α-cristobalite SiO2(101) with 4.9 F per nm², then modified (added HF: 3.7 per nm²), recoil ejection of SiF2(OH) from the surface, kick along the outward normal to the group SiF2(OH) as a whole, which has 1 Si-O bond to the surface and whose Si lies 1.03 Å below the highest atom, 1.63 nm² cell at 0 K, one trajectory after a recoil of 13.49 eV by r2SCAN molecular dynamics → attractive force drawing SiF2(OH) back to the surface after 10.3 fs 5.35 eV/Å, attractive force drawing SiF2(OH) back to the surface after 20.8 fs 5.10 eV/Å, attractive force drawing SiF2(OH) back to the surface after 32.06 fs 4.93 eV/Å, attractive force drawing SiF2(OH) back to the surface after 46.43 fs 4.52 eV/Å, attractive force drawing SiF2(OH) back to the surface after 65.93 fs 2.76 eV/Å, attractive force drawing SiF2(OH) back to the surface after 91.43 fs 1.25 eV/Å